Computed values

[binary-encounter-Bethe (BEB) theory on Hartree-Fock orbitals with an ωB97M-V threshold] gaseous BCl2(NEtMe), name: dichloro(ethylmethylamino)borane (remark: this method missed its lab check): σ_max (total electron-impact ionization) = 17.4 Å²
[binary-encounter-Bethe (BEB) theory on G0W0 levels//ωB97X-D3(BJ)] gaseous Ti(OtBu)2, name: bis(tert-butoxo)titanium (remark: not checked against measurements): σ_max (total electron-impact ionization) = 31.7 Å², position of the maximum in the electron ionisation cross-section = 76 eV
[binary-encounter-Bethe (BEB) theory on Hartree-Fock orbitals with an ωB97M-V threshold] gaseous AsH2Me, name: methylarsine (remark: this method missed its lab check): σ_max (total electron-impact ionization) = 7.78 Å²
[binary-encounter-Bethe (BEB) theory on G0W0 levels//ωB97X-D3(BJ)] gaseous Mo(CO)5(PH3), name: pentacarbonyl(phosphine)molybdenum (remark: not checked against measurements): σ_max (total electron-impact ionization) = 26.2 Å², position of the maximum in the electron ionisation cross-section = 80 eV
[binary-encounter-Bethe (BEB) theory on G0W0 levels//ωB97X-D3(BJ)] gaseous OsOCl4, name: tetrachlorooxoosmium (remark: not checked against measurements): σ_max (total electron-impact ionization) = 19.9 Å², position of the maximum in the electron ionisation cross-section = 73 eV
[binary-encounter-Bethe (BEB) theory on Hartree-Fock orbitals with an ωB97M-V threshold] gaseous SiI3, name: triiodosilyl radical (remark: this method missed its lab check): σ_max (total electron-impact ionization) = 18.5 Å²
[binary-encounter-Bethe (BEB) theory on G0W0 levels//ωB97X-D3(BJ)] gaseous GaF3, name: gallium trifluoride (remark: this method missed its lab check): σ_max (total electron-impact ionization) = 6.24 Å²
[binary-encounter-Bethe (BEB) theory on G0W0 levels//ωB97X-D3(BJ)] gaseous TiMe3, name: trimethyltitanium (remark: not checked against measurements): σ_max (total electron-impact ionization) = 14.9 Å², position of the maximum in the electron ionisation cross-section = 70 eV
[binary-encounter-Bethe (BEB) theory on G0W0 levels//ωB97X-D3(BJ)] gaseous AlH(NEtMe), name: (ethylmethylamido)hydridoaluminium (remark: this method missed its lab check): σ_max (total electron-impact ionization) = 15.4 Å²
[binary-encounter-Bethe (BEB) theory on G0W0 levels//ωB97X-D3(BJ)] gaseous TiCl2(OH)2, name: dichlorodihydroxotitanium (remark: not checked against measurements): σ_max (total electron-impact ionization) = 14.3 Å², position of the maximum in the electron ionisation cross-section = 78 eV
[binary-encounter-Bethe (BEB) theory on G0W0 levels//ωB97X-D3(BJ)] gaseous HfCl2(OtBu), name: (tert-butoxo)dichlorohafnium (remark: not checked against measurements): σ_max (total electron-impact ionization) = 24.4 Å², position of the maximum in the electron ionisation cross-section = 72 eV
[binary-encounter-Bethe (BEB) theory on Hartree-Fock orbitals with an ωB97M-V threshold] gaseous SnOI2, name: diiodooxotin (remark: this method missed its lab check): σ_max (total electron-impact ionization) = 14.4 Å²
[binary-encounter-Bethe (BEB) theory on G0W0 levels//ωB97X-D3(BJ)] gaseous BrO2, name: bromine dioxide (remark: this method missed its lab check): σ_max (total electron-impact ionization) = 6.71 Å²
[binary-encounter-Bethe (BEB) theory on Hartree-Fock orbitals with an ωB97M-V threshold] gaseous GeCl2(thf), name: dichloro(tetrahydrofuran)germanium (remark: this method missed its lab check): σ_max (total electron-impact ionization) = 20.4 Å²
[binary-encounter-Bethe (BEB) theory on G0W0 levels//ωB97X-D3(BJ)] gaseous TaH2F, name: fluorodihydridotantalum (remark: not checked against measurements): σ_max (total electron-impact ionization) = 7.61 Å², position of the maximum in the electron ionisation cross-section = 70 eV
[binary-encounter-Bethe (BEB) theory on G0W0 levels//ωB97X-D3(BJ)] gaseous Mo(MeCp)2, name: bis(methylcyclopentadienyl)molybdenum (remark: not checked against measurements): σ_max (total electron-impact ionization) = 38.6 Å², position of the maximum in the electron ionisation cross-section = 68 eV
[binary-encounter-Bethe (BEB) theory on G0W0 levels//ωB97X-D3(BJ)] gaseous RuOF3, name: trifluorooxoruthenium (remark: not checked against measurements): σ_max (total electron-impact ionization) = 9.56 Å², position of the maximum in the electron ionisation cross-section = 110 eV
[binary-encounter-Bethe (BEB) theory on G0W0 levels//ωB97X-D3(BJ)] gaseous TaCl4, name: tantalum tetrachloride (remark: not checked against measurements): σ_max (total electron-impact ionization) = 18.0 Å², position of the maximum in the electron ionisation cross-section = 68 eV
[binary-encounter-Bethe (BEB) theory on G0W0 levels//ωB97X-D3(BJ)] gaseous SiF(NMe2), name: (dimethylamido)fluorosilicon (remark: this method missed its lab check): σ_max (total electron-impact ionization) = 12.4 Å²
[binary-encounter-Bethe (BEB) theory on G0W0 levels//ωB97X-D3(BJ)] gaseous Si(CF3)F, name: fluoro(trifluoromethyl)silicon (remark: this method missed its lab check): σ_max (total electron-impact ionization) = 8.98 Å²
[binary-encounter-Bethe (BEB) theory on G0W0 levels//ωB97X-D3(BJ)] gaseous TiCl3(OSiMe3), name: trichloro(trimethylsiloxo)titanium (remark: not checked against measurements): σ_max (total electron-impact ionization) = 27.4 Å², position of the maximum in the electron ionisation cross-section = 72 eV
[binary-encounter-Bethe (BEB) theory on Hartree-Fock orbitals with an ωB97M-V threshold] gaseous Pt(OH)(dmap), name: (1-dimethylamino-2-propoxo)(hydroxo)platinum (remark: not checked against measurements): σ_max (total electron-impact ionization) = 23.9 Å², position of the maximum in the electron ionisation cross-section = 82 eV
[binary-encounter-Bethe (BEB) theory on G0W0 levels//ωB97X-D3(BJ)] gaseous ZnHF, name: fluorohydridozinc (remark: this method missed its lab check): σ_max (total electron-impact ionization) = 4.69 Å²
[binary-encounter-Bethe (BEB) theory on G0W0 levels//ωB97X-D3(BJ)] gaseous ZrOCl2, name: dichlorooxozirconium (remark: not checked against measurements): σ_max (total electron-impact ionization) = 12.6 Å², position of the maximum in the electron ionisation cross-section = 74 eV
[binary-encounter-Bethe (BEB) theory on G0W0 levels//ωB97X-D3(BJ)] gaseous SiPh(OMe), name: methoxo(phenyl)silicon (remark: this method missed its lab check): σ_max (total electron-impact ionization) = 22.5 Å²
[binary-encounter-Bethe (BEB) theory on G0W0 levels//ωB97X-D3(BJ)] gaseous HfCp(OH)3, name: (cyclopentadienyl)trihydroxohafnium (remark: not checked against measurements): σ_max (total electron-impact ionization) = 22.6 Å², position of the maximum in the electron ionisation cross-section = 78 eV
[binary-encounter-Bethe (BEB) theory on G0W0 levels//ωB97X-D3(BJ)] gaseous TaF4(OtBu), name: (tert-butoxo)tetrafluorotantalum (remark: not checked against measurements): σ_max (total electron-impact ionization) = 20.4 Å², position of the maximum in the electron ionisation cross-section = 94 eV
[binary-encounter-Bethe (BEB) theory on G0W0 levels//ωB97X-D3(BJ)] gaseous RhOBr, name: bromooxorhodium (remark: not checked against measurements): σ_max (total electron-impact ionization) = 11.3 Å², position of the maximum in the electron ionisation cross-section = 76 eV
[binary-encounter-Bethe (BEB) theory on G0W0 levels//ωB97X-D3(BJ)] gaseous ZrCpH3, name: (cyclopentadienyl)trihydridozirconium (remark: not checked against measurements): σ_max (total electron-impact ionization) = 18.2 Å², position of the maximum in the electron ionisation cross-section = 68 eV
[binary-encounter-Bethe (BEB) theory on G0W0 levels//ωB97X-D3(BJ)] gaseous SnClBr3, name: tribromochlorotin (remark: this method missed its lab check): σ_max (total electron-impact ionization) = 19.1 Å²
[binary-encounter-Bethe (BEB) theory on G0W0 levels//ωB97X-D3(BJ)] gaseous PtS, name: platinum monosulfide (remark: not checked against measurements): σ_max (total electron-impact ionization) = 11.3 Å², position of the maximum in the electron ionisation cross-section = 66 eV
[binary-encounter-Bethe (BEB) theory on G0W0 levels//ωB97X-D3(BJ)] gaseous MoOCl, name: chlorooxomolybdenum (remark: not checked against measurements): σ_max (total electron-impact ionization) = 10.0 Å², position of the maximum in the electron ionisation cross-section = 75 eV